With hybrid DFT (HSE06), we obtain for the Cu_Co defect in CoAl₅ in I4/mcm, No. 140 (sublattice concentration 1/4) (remark: doubtful: it includes the strain energy of another functional's geometry) a substitution energy E_sub of 0.97 eV.
With r2SCAN+D3(BJ), we obtain for ordered W₀.₄Mo₀.₆S₀.₈Se₁.₂ in Cm, No. 8 a calculated widest DOS gap near the Fermi level EF of 1.052 eV and a calculated HOMO-LUMO gap of 1.052 eV.
Calculations on a sheet of NbSe₂Cl₂ in P1̄, No. 2 (2-layer slab) with vdW-DF3-opt1 yield an electron affinity of 4.28 eV.
Calculations on the Sr_La defect in LaNbSi₃ in P6₃/mmc, No. 194 (sublattice concentration 1/6) with DFT (LDA) yield an average DOS within approximately ±0.4 eV of the Fermi level of 0.431 states/eV per atom.
Calculations on a (001) film of MgAs2 (about 8 Å thick) with HISS yield a calculated direct gap Eg,dir of 1.983 eV.
Calculations on the As_Te defect (site 2 of 2) in ordered GeSe₀.₂₅Te₀.₇₅ in Cm, No. 8 (sublattice concentration 1/9) with hybrid DFT (HSE06) yield a calculated widest DOS gap near the Fermi level EF of 0.380 eV and a calculated HOMO-LUMO gap of 0.000 eV.
Calculations on the Cd_Au defect (next to 7 Ag, 3 Au and 2 Sn) in Au₅Ag₅Sn₂ in C2/m, No. 12 (sublattice concentration 1/15) with DFT (LDA) (remark: doubtful: it includes the strain energy of another functional's geometry) yield a substitution energy E_sub of -0.08 eV.
Calculations on the P_Se defect (site 5 of 7) in Y₄ScSe₇ in Cm, No. 8 (sublattice concentration 1/21) with PET-OMAD-S (machine-learned potential) yield a substitution energy E_sub of 0.92 eV.
With DFT (LDA), we obtain for the Cu_Mn defect (site 2 of 3) in CsMnCl₃ in R3m, No. 160 (sublattice concentration 1/6) (remark: doubtful: the moment doesn't fit the electron count, so bands are partly filled on this k-mesh) a total spin magnetic moment of the cell of 5.747 μ_B and a maximum spin magnetic moment on a single atom of 4.295 μ_B.
Calculations on a neutral Zn vacancy (site 3 of 3) in CaAg2Zn9 in C2/m (36-atom cell, from the pure elements) with hybrid DFT (HSE06) (remark: doubtful: it includes the strain energy of another functional's geometry) yield a defect formation energy of 0.05 eV.
With DFT (r2SCAN), we obtain for the O_F defect in KSnF₃ in R3̄, No. 148 (16.7% O-doped) a calculated widest DOS gap near the Fermi level EF of 2.294 eV and a calculated HOMO-LUMO gap of 0.874 eV.
With MACE-MPA-0 (machine-learned potential), we obtain for a neutral O vacancy (site 2 of 3) in Sr2AlBiO6 in P21/c (40-atom cell, from the pure elements) a defect formation energy of 1.47 eV.
Calculations on the (100) surface of FrLiPo in P4/nmm (15.4 Å film) with optB86b-vdW yield an electron affinity of 2.66 eV.
Calculations on Mn₄AlSnC₂ (112̄0) in P6̄m2, No. 187 (7.3-Å-thick slab) with DFT (LDA) (remark: not the ground state) yield an average DOS within approximately ±0.2 eV of the Fermi level of 0.632 states/eV per atom, a spin polarization near EF of -16.07 % and a maximum spin magnetic moment on a single atom of 2.971 μ_B.
With HSEsol, we obtain for Mn substituting for Fe (10-fold site) in Fe6B2Si in Immm (1 in 24) an average DOS within approximately ±0.4 eV of the Fermi level of 0.318 states/eV per atom, a spin polarization near EF of -32.67 %, a total spin magnetic moment of the cell of 64.41 μ_B and a maximum spin magnetic moment on a single atom of 3.447 μ_B.
With mBEEF, we obtain for ordered TaW₀.₅Mo₀.₅P₂ (112̄0) in P6̄m2, No. 187 (8.1-Å-thick slab) an average DOS within approximately ±0.2 eV of the Fermi level of 0.817 states/eV per atom.